Compound, Space group, System, Functional, Ionization energy [eV], experimental value
gadolinium orthovanadate (100), I4_1/amd, "outermost layer O, subsurface GdVO2, from the bulk band edges", r2SCAN, 7.91, -
MnCu6La4S10 (1-13), P-1, "outermost layer a half-occupied layer of S, subsurface a half-occupied layer of S and La, from the bulk band edges", HSE06, 5.64, -
α-PbAlO4B (100), -, "outermost layer O (out of 3 O), subsurface B, 2 O (out of 3 O) and O, from the bulk band edges", r2SCAN, 7.17, -
farringtonite magnesium orthophosphate (010), -, "outermost layer a half-occupied layer of Mg, subsurface O, from the bulk band edges", HSE06, 7.68, -
CuLaCaSe2S (001), Cmcm, "outermost layer a half-occupied layer of CaCuS, subsurface Se, from the bulk band edges", r2SCAN, 5.37, -
Cu3Mn2F12·12H2O (101), P-1, "outermost layer 4 H, subsurface 2 F, from the bulk band edges", HSE06, 7.28, -
La2Se2S (010), Cmc2_1, "outermost layer Se, subsurface La, from the bulk band edges", r²SCAN+rVV10, 5.87, -
C16H12CdN10S2 (010), P-1, "outermost layer N, subsurface C and S, from the bulk band edges", r²SCAN+rVV10, 7.09, -
Sn2Zn2As3P (110), C2, "outermost layer a half-occupied layer of As, subsurface Zn, As and Sn, from the bulk band edges", r²SCAN+rVV10, 4.58, -
gallium mononitride (10-10), -, "outermost layer GaN, subsurface GaN, from the bulk band edges", r2SCAN, 5.97, GaN (P63mc): ionisation energy = 7.5 eV (p-type; sum of electron affinity and band gap)
β-tellurium(IV) oxide (001), Pbca, "outermost layer Te, subsurface 2 O, from the bulk band edges", HSE06, 5.79, -
C22H24CuN4O4 (111), P-1, "outermost layer H, subsurface a half-occupied layer of H, a half-occupied layer of H and NH, from the bulk band edges", HSE06, 5.53, -